With SCAN, we obtain for Pt2Al3 [P-3m1] a near-Fermi-level density of states (DOS, window half-width ≈ 0.2 eV) of 0.167 states/eV per atom.

Calculations on NbNi3 [Pmmn] (+1.6% biaxial strain in the (010) plane) with PET-OMat-S (machine-learned potential) yield a strain energy E_s of 7.168 meV atom⁻¹ and a half-trace of the in-plane stress tensor (compression negative) of 5.754 GPa.

With HSE06, we obtain for ScInSe3 [P21/m] an average electron effective mass of 0.24 m_0.

With optPBE-vdW, we obtain for RbCrF6 [R-3] a lowest optical phonon frequency at Γ (imaginary shown as negative) of 67.68 1/cm.

Calculations on Pt2CuAl [P4/mmm] with HSE06 yield a near-Fermi-level density of states (DOS, window half-width ≈ 0.2 eV) of 0.157 states/eV per atom and a ⟨v_F⟩ of 7.408 10⁵ m/s.

With PBEsol, we obtain for YPdSn [P-62m] a formation energy per atom of -1.00 eV/atom.

With MACE-MPA-0 (machine-learned potential), we obtain for L12 FePd3 [Pm-3m] an atomic volume of 14.8 A^3/atom.

With PBEsol, we obtain for Hg5SSe4 [R3m] an elastic stiffness constant C44 of 12.43 GPa, a Poisson's ratio from the Hill-averaged bulk and shear moduli of 0.375, a longitudinal wave speed c_L in a polycrystal of 3.006 km s⁻¹, an isotropic aggregate V_S of 1.343 km s⁻¹ and a θ_D^el of 148.3 K.

In the lab, Mg0.5Zn0.5O (alloy) shows a band gap of 4.5 eV (film). Calculations on ordered Mg0.5Zn0.5O [Pmmn] with HSE06 yield a computed electronic band gap of 4.19 eV.

With PET-OMat-S (machine-learned potential), we obtain for Pt2Ag2Zn [I4/mmm] (remark: without LO-TO splitting) a highest optical phonon frequency at Γ of 207 1/cm.

Calculations on NiCuS2 [P-4m2] with LDA yield a near-Fermi-level density of states (DOS, window half-width ≈ 0.4 eV) of 0.954 states/eV per atom, a G_Hill of 17.29 GPa, an E_VRH of 45.01 GPa, an elastic stiffness constant C11 of 66.34 GPa, an elastic stiffness constant C12 of 20.77 GPa and an elastic stiffness constant C13 of 29.18 GPa.

With TM, we obtain for NaAuP2 [Cm] (remark: doubtful: the cell isn't fully relaxed) a formation energy per atom of -0.19 eV/atom.

Measurements on Si0.5Ge0.5 (alloy, amorphous) find an optical gap of 1.45 eV (film, hydrogenated a-Si,Ge:H, about 50 at.% Ge, glow discharge, Tauc plot). With PBEsol+SOC, we obtain for ordered Si0.5Ge0.5 [P-4m2] a computed electronic band gap of 0.25 eV.

With r2SCAN, we obtain for NbNi2 [Immm] (biaxial ε_∥ = +2.4%, (001) plane) a near-Fermi-level density of states (DOS, window half-width ≈ 0.2 eV) of 0.692 states/eV per atom, a ⟨v_F⟩ of 3.675 10⁵ m/s, a strain energy E_s of 15.61 meV atom⁻¹ and a half-trace of the in-plane stress tensor (compression negative) of 7.925 GPa.

With r2SCAN, we obtain for IrRu7 [Fm-3m] an atomic volume of 13.6 A^3/atom.

Calculations on Na2SnCl4F2 [C2/m] with r2SCAN yield a static dielectric constant ε_0 of 6.3.

With r2SCAN, we obtain for Ta2Pd3RhAl2 [I4mm] an atomic volume of 14.9 A^3/atom.

Calculations on Ga4Al2PSb5 [P3m1] with PBEsol yield an atomic volume of 27.2 A^3/atom.

With r2SCAN, we obtain for Mg2YFe2 [I4/mmm] (remark: without LO-TO splitting) a highest optical phonon frequency at Γ of 311 1/cm.

With MACE-MPA-0 (machine-learned potential), we obtain for In5Sn [Cmmm] (remark: doubtful: it relaxed to a cell whose proportions differ from the given one's by over 8%; without LO-TO splitting) a highest optical phonon frequency at Γ of 103 1/cm.

Calculations on CaY2S3O [Cm] with r2SCAN yield a hole eff. mass (directional harmonic avg.) of 1.043 m_0.

Calculations on Lu2Al2GaN5 [R-3m] with PBE0 yield a computed electronic band gap of 2.90 eV.

With HSE06, we obtain for Sr2AuCu [Fm-3m] an elastic stiffness constant C44 of 14.55 GPa, a Poisson's ratio from the Hill-averaged bulk and shear moduli of 0.284, a longitudinal wave speed c_L in a polycrystal of 2.843 km s⁻¹, an isotropic aggregate V_S of 1.561 km s⁻¹ and a θ_D^el of 169.8 K.

With PBEsol, we obtain for Sb3Te2 [R-3m] (remark: without LO-TO splitting) a highest optical phonon frequency at Γ of 155 1/cm.